DFT results

As measured, PrAs (Fm-3m) has a density of 6.606 g/cm³ (NaCl type). Calculations on PrAs in Fm-3m with DFT-PBE yield a mass density of 6.35 g/cm3, an energy relative to the most stable decomposition products of -323 meV/atom and an electronic DOS g(EF) of 0.112 per eV per atom. Experimentally, Cd2P2Se6 (R-3) has a density of 5.2 g/cm³ (rhombohedral, calculated from X-ray cell). Calculations on cadmium phosphorus triselenide in R-3, no. 148 with r²SCAN+rVV10 yield a mass density of 5.09 g/cm3, an energy relative to the most stable decomposition products of -88 meV/atom and an atomization energy per atom of 3.01 eV atom⁻¹.